non-crystalline 33.3Al2O3-66.7HfO2 (mol%) by r²SCAN+rVV10 (remark: a learned potential made the glass) -> dens. 6.90 g cm⁻³
non-crystalline Ti33.33O66.67, chromium-on-titanium substitution (Cr_Ti) by HSE06 (remark: this method missed its lab check; a learned potential made the glass; only 3 of 6 sites gave a value) -> standard deviation of the site distribution of vertical levels for the -2 to -1 transition, referenced to the valence band top 0.63 eV